DFT results

Pd3Ni4V (No. 139); r²SCAN; bare Drude plasma energy 3.60 eV; minimum unscreened plasma energy over polarizations 3.17 eV; plasmonic quality factor −ε1/ε2 at 633 nm 0.60; solar absorptance αs (opaque) 27 %; luminous transmittance T_lum for a 10 nm thin film 14 %; width of the hyperbolic frequency range 0.00 eV
Sn4Zr8CN3 (No. 164); r²SCAN; bare Drude plasma energy 4.88 eV; minimum unscreened plasma energy over polarizations 2.28 eV; solar absorptance αs (opaque) 41 %; luminous transmittance T_lum for a 10 nm thin film 23 %; average interband ε₂ between 800 and 2500 nm 31
Hf4C2O (C2/m); r²SCAN; bare Drude plasma energy 3.44 eV; minimum unscreened plasma energy over polarizations 2.60 eV; lowest bulk plasmon energy 16.53 eV; solar absorptance αs (opaque) 53 %; luminous transmittance T_lum for a 10 nm thin film 32 %; width of the hyperbolic frequency range 0.00 eV
AgNi3Si6 (No. 166); r²SCAN; bare Drude plasma energy 5.11 eV; minimum unscreened plasma energy over polarizations 2.55 eV; lowest bulk plasmon energy 18.89 eV; solar absorptance αs (opaque) 45 %; luminous transmittance T_lum for a 10 nm thin film 23 %; width of the hyperbolic frequency range 0.00 eV
La2MgZn6 (P-3m1); r²SCAN; bare Drude plasma energy 4.48 eV; lowest bulk plasmon energy 12.06 eV; plasmonic quality factor −ε1/ε2 at 633 nm 0.57; solar absorptance αs (opaque) 32 %; luminous transmittance T_lum for a 10 nm thin film 23 %; width of the hyperbolic frequency range 0.00 eV
Ni7Pt (Fm-3m); r²SCAN; bare Drude plasma energy 6.24 eV; plasmonic quality factor −ε1/ε2 at 633 nm 0.53; solar absorptance αs (opaque) 27 %; luminous transmittance T_lum for a 10 nm thin film 17 %; average interband ε₂ between 800 and 2500 nm 38
Ga4RhRu2La (No. 166); r²SCAN; bare Drude plasma energy 3.92 eV; minimum unscreened plasma energy over polarizations 2.17 eV; lowest bulk plasmon energy 16.03 eV; solar absorptance αs (opaque) 45 %; luminous transmittance T_lum for a 10 nm thin film 30 %; width of the hyperbolic frequency range 0.00 eV
InPd2Sm2 (No. 127); r²SCAN; bare Drude plasma energy 3.80 eV; minimum unscreened plasma energy over polarizations 3.61 eV; lowest bulk plasmon energy 10.76 eV; plasmonic quality factor −ε1/ε2 at 633 nm 0.06; solar absorptance αs (opaque) 42 %; luminous transmittance T_lum for a 10 nm thin film 32 %
SnGaPdSr (No. 160); r²SCAN; bare Drude plasma energy 4.69 eV; minimum unscreened plasma energy over polarizations 3.52 eV; lowest bulk plasmon energy 12.30 eV; plasmonic quality factor −ε1/ε2 at 633 nm 0.51; solar absorptance αs (opaque) 45 %; luminous transmittance T_lum for a 10 nm thin film 43 %
PdRh2YB (No. 123); r²SCAN; bare Drude plasma energy 1.93 eV; minimum unscreened plasma energy over polarizations 1.58 eV; lowest bulk plasmon energy 13.59 eV; solar absorptance αs (opaque) 45 %; luminous transmittance T_lum for a 10 nm thin film 14 %; width of the hyperbolic frequency range 0.00 eV
Pd8Te2Se (No. 12); r²SCAN; bare Drude plasma energy 3.43 eV; minimum unscreened plasma energy over polarizations 2.64 eV; lowest bulk plasmon energy 14.32 eV; plasmonic quality factor −ε1/ε2 at 633 nm 0.07; solar absorptance αs (opaque) 42 %; luminous transmittance T_lum for a 10 nm thin film 27 %
Zn2Yb (No. 74); r²SCAN; bare Drude plasma energy 4.02 eV; minimum unscreened plasma energy over polarizations 3.50 eV; lowest bulk plasmon energy 13.00 eV; plasmonic quality factor −ε1/ε2 at 633 nm 0.62; solar absorptance αs (opaque) 30 %; luminous transmittance T_lum for a 10 nm thin film 26 %
InZnAuSc (No. 216); r²SCAN; bare Drude plasma energy 5.61 eV; lowest bulk plasmon energy 12.58 eV; onset of interband transitions 0.41 eV; plasmonic quality factor −ε1/ε2 at 633 nm 0.35; solar absorptance αs (opaque) 39 %; luminous transmittance T_lum for a 10 nm thin film 21 %
IrRhCa4 (No. 15); r²SCAN; bare Drude plasma energy 2.66 eV; minimum unscreened plasma energy over polarizations 2.20 eV; lowest bulk plasmon energy 8.88 eV; plasmonic quality factor −ε1/ε2 at 633 nm 0.13; solar absorptance αs (opaque) 48 %; luminous transmittance T_lum for a 10 nm thin film 36 %
Sc2RuSn (P4/mmm); r²SCAN; bare Drude plasma energy 4.02 eV; minimum unscreened plasma energy over polarizations 3.82 eV; lowest bulk plasmon energy 13.19 eV; plasmonic quality factor −ε1/ε2 at 633 nm 0.04; solar absorptance αs (opaque) 43 %; luminous transmittance T_lum for a 10 nm thin film 22 %
Sr2Pd4Sn3As (P-4m2); r²SCAN; bare Drude plasma energy 4.38 eV; minimum unscreened plasma energy over polarizations 2.59 eV; lowest bulk plasmon energy 11.56 eV; plasmonic quality factor −ε1/ε2 at 633 nm 1.0; solar absorptance αs (opaque) 34 %; luminous transmittance T_lum for a 10 nm thin film 48 %
Pd8GeSb2 (No. 12); r²SCAN; bare Drude plasma energy 4.52 eV; minimum unscreened plasma energy over polarizations 3.56 eV; lowest bulk plasmon energy 13.50 eV; plasmonic quality factor −ε1/ε2 at 633 nm 0.33; solar absorptance αs (opaque) 39 %; luminous transmittance T_lum for a 10 nm thin film 30 %
CaPd2Ga3 (P6/mmm); r²SCAN; bare Drude plasma energy 4.38 eV; minimum unscreened plasma energy over polarizations 3.80 eV; lowest bulk plasmon energy 13.55 eV; plasmonic quality factor −ε1/ε2 at 633 nm 0.84; solar absorptance αs (opaque) 31 %; luminous transmittance T_lum for a 10 nm thin film 32 %
Hf2Ni2P3 (C2/m); r²SCAN; bare Drude plasma energy 2.65 eV; minimum unscreened plasma energy over polarizations 2.56 eV; lowest bulk plasmon energy 20.22 eV; solar absorptance αs (opaque) 47 %; luminous transmittance T_lum for a 10 nm thin film 29 %; width of the hyperbolic frequency range 0.00 eV
TiPtCuZn (F-43m); r²SCAN; bare Drude plasma energy 4.08 eV; lowest bulk plasmon energy 14.21 eV; plasmonic quality factor −ε1/ε2 at 633 nm 0.04; solar absorptance αs (opaque) 46 %; luminous transmittance T_lum for a 10 nm thin film 24 %; average interband ε₂ between 800 and 2500 nm 23
SnGa3Zn2 (No. 63); r²SCAN; bare Drude plasma energy 7.61 eV; minimum unscreened plasma energy over polarizations 7.26 eV; lowest bulk plasmon energy 13.43 eV; plasmonic quality factor −ε1/ε2 at 633 nm 2.0; solar absorptance αs (opaque) 12 %; luminous transmittance T_lum for a 10 nm thin film 10 %
Sn3Au8Sr3 (No. 58); r²SCAN; bare Drude plasma energy 3.06 eV; minimum unscreened plasma energy over polarizations 2.07 eV; lowest bulk plasmon energy 11.29 eV; plasmonic quality factor −ε1/ε2 at 633 nm 0.34; solar absorptance αs (opaque) 38 %; luminous transmittance T_lum for a 10 nm thin film 26 %
Sn2GaCa (No. 139); r²SCAN; bare Drude plasma energy 7.01 eV; minimum unscreened plasma energy over polarizations 6.36 eV; lowest bulk plasmon energy 13.13 eV; plasmonic quality factor −ε1/ε2 at 633 nm 0.40; solar absorptance αs (opaque) 25 %; luminous transmittance T_lum for a 10 nm thin film 12 %
Ba2PdAu6Si (R-3m); r²SCAN; bare Drude plasma energy 3.90 eV; minimum unscreened plasma energy over polarizations 3.17 eV; plasmonic quality factor −ε1/ε2 at 633 nm 0.09; solar absorptance αs (opaque) 44 %; luminous transmittance T_lum for a 10 nm thin film 35 %; width of the hyperbolic frequency range 0.00 eV
Mg3Cu4Al2 (C2/m); r²SCAN; bare Drude plasma energy 4.90 eV; minimum unscreened plasma energy over polarizations 4.68 eV; lowest bulk plasmon energy 13.53 eV; plasmonic quality factor −ε1/ε2 at 633 nm 0.57; solar absorptance αs (opaque) 28 %; luminous transmittance T_lum for a 10 nm thin film 18 %
Au4PtMg5 (No. 123); r²SCAN; bare Drude plasma energy 7.93 eV; minimum unscreened plasma energy over polarizations 7.51 eV; lowest bulk plasmon energy 14.42 eV; plasmonic quality factor −ε1/ε2 at 633 nm 2.0; solar absorptance αs (opaque) 15 %; luminous transmittance T_lum for a 10 nm thin film 26 %
MoTa7 (No. 12); r²SCAN; bare Drude plasma energy 6.58 eV; minimum unscreened plasma energy over polarizations 5.70 eV; plasmonic quality factor −ε1/ε2 at 633 nm 0.10; solar absorptance αs (opaque) 34 %; luminous transmittance T_lum for a 10 nm thin film 31 %; average interband ε₂ between 800 and 2500 nm 33
Al7Ag2La2Ca (No. 166); r²SCAN; bare Drude plasma energy 4.07 eV; minimum unscreened plasma energy over polarizations 3.58 eV; lowest bulk plasmon energy 12.80 eV; plasmonic quality factor −ε1/ε2 at 633 nm 0.15; solar absorptance αs (opaque) 37 %; luminous transmittance T_lum for a 10 nm thin film 16 %
ZnHf2 (No. 139); r²SCAN; bare Drude plasma energy 4.30 eV; minimum unscreened plasma energy over polarizations 3.30 eV; lowest bulk plasmon energy 15.97 eV; solar absorptance αs (opaque) 47 %; luminous transmittance T_lum for a 10 nm thin film 20 %; width of the hyperbolic frequency range 0.00 eV
ZnRh4Nb5 (No. 123); r²SCAN; bare Drude plasma energy 5.88 eV; minimum unscreened plasma energy over polarizations 4.34 eV; lowest bulk plasmon energy 12.67 eV; solar absorptance αs (opaque) 35 %; luminous transmittance T_lum for a 10 nm thin film 14 %; width of the hyperbolic frequency range 0.00 eV
RhNiO4 (No. 10); r²SCAN+U; bare Drude plasma energy 3.06 eV; minimum unscreened plasma energy over polarizations 2.25 eV; lowest bulk plasmon energy 9.90 eV; plasmonic quality factor −ε1/ε2 at 633 nm 0.25; solar absorptance αs (opaque) 54 %; luminous transmittance T_lum for a 10 nm thin film 48 %
Al2Fe3Si (No. 194); r²SCAN; bare Drude plasma energy 2.06 eV; lowest bulk plasmon energy 19.63 eV; solar absorptance αs (opaque) 46 %; luminous transmittance T_lum for a 10 nm thin film 19 %; width of the hyperbolic frequency range 0.00 eV; average interband ε₂ between 800 and 2500 nm 34